| formula | functional | remark | result | measured |
|---|---|---|---|---|
| face-centered cubic Rh(100) on top of orthorhombic Sr2Nb2O7(010) | r2SCAN+rVV10 | this method failed a lab check: work of separation | work of separation 0.94 J/m^2 | - |
| Pbam Bi2Al4O9(001) on I4/mmm SrO2(001) | r2SCAN+rVV10 | - | work of separation 0.50 J/m^2; shortest nearest-neighbour distance across the interface 2.49 angstrom; potential step due to the interface dipole -0.04 eV | - |
| cubic SiGe(110) on top of orthorhombic AlInN2(100) [wurtzite (11-20)] | r2SCAN+rVV10 | - | work of separation 2.14 J/m^2; shortest nearest-neighbour distance across the interface 1.71 angstrom; potential step due to the interface dipole 1.08 eV | - |
| cubic Laves phase NdMg2(100) on top of tetragonal CdGeAs2(101) | r2SCAN+rVV10 | this method failed a lab check: work of separation | work of separation 2.28 J/m^2 | - |
| SiO2(110) (rutile structure)–Sn(100) interface | r2SCAN+rVV10 | this method failed a lab check: a work of adhesion's change between two substrates | work of separation 0.60 J/m^2; min(W_sep, 2γ_metal) 0.60 J/m^2; equilibrium contact angle 90 ° | Sn on SiO2: work of adhesion 0.198 J/m² (1423 K, liquid metal, no Ti added, contact angle) |
| P63/mmc Ti2InN(0001) on Fm-3m ScS(100) | r2SCAN+rVV10 | - | work of separation 2.47 J/m^2; shortest nearest-neighbour distance across the interface 2.52 angstrom; V_CPD 2.13 eV | - |
| P3121 Te(10-10) on Pnma NaMgF3(001) | r2SCAN+rVV10 | - | work of separation 0.23 J/m^2; shortest nearest-neighbour distance across the interface 2.87 angstrom; potential step due to the interface dipole 0.06 eV | - |
| Pnma Sr3GeO(100) on I4/mcm BaTe2(112) | r2SCAN+rVV10 | - | work of separation 1.17 J/m^2; shortest nearest-neighbour distance across the interface 2.80 angstrom; potential step due to the interface dipole -1.26 eV | - |
| hexagonal CaTa4O11(10-12) on top of rhombohedral MoS2(0001) | r2SCAN+rVV10 | - | work of separation 0.26 J/m^2; shortest nearest-neighbour distance across the interface 2.84 angstrom; potential step due to the interface dipole 0.71 eV | - |
| ferroelectric orthorhombic HfO2(210) on top of wurtzite-derived Zn2PN3(100) | r2SCAN+rVV10 | - | work of separation 1.95 J/m^2; shortest nearest-neighbour distance across the interface 1.94 angstrom; potential step due to the interface dipole -0.08 eV | - |
| orthorhombic CaTiO3(001) on top of orthorhombic BaSiN2(010) | r2SCAN+rVV10 | - | work of separation 0.56 J/m^2; shortest nearest-neighbour distance across the interface 2.75 angstrom; potential step due to the interface dipole 1.58 eV | - |
| orthorhombic Fe3Al2Si4(010) on top of CrB-type NiB(110) | r2SCAN+rVV10 | - | work of separation 3.16 J/m^2; shortest nearest-neighbour distance across the interface 2.17 angstrom; V_CPD -1.01 eV | - |